DFT results

At the PBE+D3(BJ) level, ordered In0.75Ga0.25Se (space group P3m1) ([1-100] axis strained uniaxially by -1.2%) shows a length of lattice vector a of 3.930 angstrom, a cell length c of 16.64 angstrom, a ρ of 5.407 g cm⁻³, a mean nearest-neighbour (NN) spacing of 2.607 angstrom, a shortest In–neighbor distance in the first coordination shell of 2.625 angstrom and a longest In–neighbour distance in the first coordination sphere of 2.789 angstrom.

At the r2SCAN level, RuCoAl2 (space group P4/mmm) (remark: doubtful: it includes the strain energy of another functional's geometry) shows a ΔEf of -0.64 eV atom⁻¹.

At the CHGNet 0.3.0 (machine-learned potential) level, ordered Sn0.25Si0.75 (space group R3m) ([0001] axis strained uniaxially by +1.5%) shows a V/N of 23.9 Å^3/atom.

According to PET-MAD-S 1.6 (machine-learned potential), CuAlSSe (space group Pmm2) has a K0 of 76 GPa.

According to PBEsol, ordered CdS0.5Se0.5 (space group P4/mmm) (+1% equibiaxial strain in (001)) has a length of lattice vector a of 3.945 angstrom, a cell length c of 5.489 angstrom, a ρ of 6.530 g cm⁻³, a mean nearest-neighbour (NN) spacing of 2.745 angstrom, a shortest Cd–neighbor distance in the first coordination shell of 2.745 angstrom and a longest Cd–neighbour distance in the first coordination sphere of 2.789 angstrom.

According to PBEsol, LaSi2TaO8 (space group I-4m2) has a ΔEf of -2.95 eV atom⁻¹.

According to MACE-MPA-0 (machine-learned potential), CoFe3B2 (space group Fmm2) (remark: without LO-TO splitting) has a maximum zone-center phonon frequency (no LO-TO splitting) of 527 cm-1.

At the MACE-MPA-0 (machine-learned potential) level, Cd2Zn4S3Te3 (space group Cm) shows a softest optical mode frequency at q = 0 (negative if unstable) of 30.55 cm-1.

According to PBEsol, Ag5CuSn2 (space group Pm) ([100] axis strained uniaxially by +1%) has a V/N of 17.5 Å^3/atom.

According to WC, SiGe (space group P3m1) has a V/N of 21.4 Å^3/atom.

At the TPSS level, ordered Hf0.5Zr0.5VS4 (space group P2/m) ([010], [100] shear strain component = +6.75%) shows a magnetic moment per atom of 0.17 Bohr magnetons per atom.

At the WC level, 2H-AgGaO2 shows a calculated smallest valence-to-conduction band gap at the same k-point of 1.580 eV. Experiment gives AgGaO2 (β, cristobalite structure, Pna21) a band gap of 2.18 eV.